With r²SCAN, we obtain for Ag2Ga2TeS3 in C2 an elastic stiffness constant C11 of 79.9 GPa, an elastic stiffness constant C12 of 48.2 GPa, an elastic stiffness constant C13 of 45.6 GPa, an elastic stiffness constant C22 of 72.4 GPa, an elastic stiffness constant C23 of 51.0 GPa and an elastic stiffness constant C33 of 92.5 GPa.
Calculations on Ga2Co3Dy in P6/mmm, #191 with r²SCAN yield an elastic stiffness constant C11 of 217 GPa, an elastic stiffness constant C12 of 104 GPa, an elastic stiffness constant C13 of 84.3 GPa, an elastic stiffness constant C33 of 226 GPa and an elastic stiffness constant C44 of 58.3 GPa.
With r²SCAN, we obtain for B-type Dy2O3 an elastic stiffness constant C44 of 42.1 GPa, an elastic stiffness constant C55 of 79.4 GPa, an elastic stiffness constant C66 of 101 GPa, an elastic stiffness constant C15 of 19.8 GPa, an elastic stiffness constant C25 of 19.2 GPa and an elastic stiffness constant C35 of -5.1 GPa.
Calculations on AuLa2C2 in C2/c, #15 with r²SCAN (remark: elastically unstable) yield an elastic stiffness constant C44 of 17.6 GPa, an elastic stiffness constant C55 of 24.3 GPa, an elastic stiffness constant C66 of 11.6 GPa, an elastic stiffness constant C15 of -3.1 GPa, an elastic stiffness constant C25 of -13.2 GPa and an elastic stiffness constant C35 of 10.0 GPa.
Calculations on Ru3NiP2 in Pmc21, #26 with r²SCAN (remark: elastically unstable) yield an elastic stiffness constant C44 of -98.4 GPa, an elastic stiffness constant C55 of 88.9 GPa and an elastic stiffness constant C66 of 42.4 GPa.
Calculations on Mn2Sr2O4Te in Pnma, #62 with r²SCAN yield an elastic stiffness constant C44 of 26.4 GPa, an elastic stiffness constant C55 of 45.4 GPa and an elastic stiffness constant C66 of 33.7 GPa.
Calculations on Pb2CaI6 in R-3m, #166 with r²SCAN+rVV10 yield an elastic stiffness constant C11 of 28.8 GPa, an elastic stiffness constant C12 of 9.4 GPa, an elastic stiffness constant C13 of 8.6 GPa, an elastic stiffness constant C33 of 19.1 GPa, an elastic stiffness constant C44 of 5.9 GPa and an elastic stiffness constant C14 of -2.3 GPa.
With r²SCAN, we obtain for AgYSrSe2S in Cmcm, #63 an elastic stiffness constant C44 of 17.0 GPa, an elastic stiffness constant C55 of 28.3 GPa and an elastic stiffness constant C66 of 35.2 GPa.
With r²SCAN, we obtain for Sc4Sb3Se in Cmmm an elastic stiffness constant C11 of 130 GPa, an elastic stiffness constant C12 of 25.9 GPa, an elastic stiffness constant C13 of 62.6 GPa, an elastic stiffness constant C22 of 170 GPa, an elastic stiffness constant C23 of 27.2 GPa and an elastic stiffness constant C33 of 127 GPa.
With r²SCAN, we obtain for SrLaAlS4 in P21/m (remark: elastically unstable) an elastic stiffness constant C44 of 16.1 GPa, an elastic stiffness constant C55 of 34.3 GPa, an elastic stiffness constant C66 of -6.5 GPa, an elastic stiffness constant C15 of -16.7 GPa, an elastic stiffness constant C25 of 0.4 GPa and an elastic stiffness constant C35 of -1.3 GPa.
Calculations on MgSc3O in Cm, #8 with r²SCAN yield an elastic stiffness constant C11 of 145 GPa, an elastic stiffness constant C12 of 45.1 GPa, an elastic stiffness constant C13 of 26.1 GPa, an elastic stiffness constant C22 of 164 GPa, an elastic stiffness constant C23 of 32.4 GPa and an elastic stiffness constant C33 of 169 GPa.
With r²SCAN, we obtain for Sc3AlO in Cmmm an elastic stiffness constant C44 of 74.8 GPa, an elastic stiffness constant C55 of 82.1 GPa and an elastic stiffness constant C66 of 47.2 GPa.
With r²SCAN, we obtain for SmMoO4F in P21/c an elastic stiffness constant C46 of 4.5 GPa.
With r²SCAN, we obtain for Y3AuAl3Sn2 in P-62m an elastic stiffness constant C11 of 109 GPa, an elastic stiffness constant C12 of 63.1 GPa, an elastic stiffness constant C13 of 54.9 GPa, an elastic stiffness constant C33 of 152 GPa and an elastic stiffness constant C44 of 57.0 GPa.
With r²SCAN, we obtain for Cu2GeO3 in Cc, #9 an elastic stiffness constant C44 of 32.3 GPa, an elastic stiffness constant C55 of 32.9 GPa, an elastic stiffness constant C66 of 29.5 GPa, an elastic stiffness constant C15 of 7.1 GPa, an elastic stiffness constant C25 of -2.8 GPa and an elastic stiffness constant C35 of -3.3 GPa.
With r²SCAN, we obtain for Zn2Cu6Pd in C2/m, #12 an elastic stiffness constant C44 of 81.0 GPa, an elastic stiffness constant C55 of 44.5 GPa, an elastic stiffness constant C66 of 76.3 GPa, an elastic stiffness constant C15 of 26.1 GPa, an elastic stiffness constant C25 of 2.6 GPa and an elastic stiffness constant C35 of -30.3 GPa.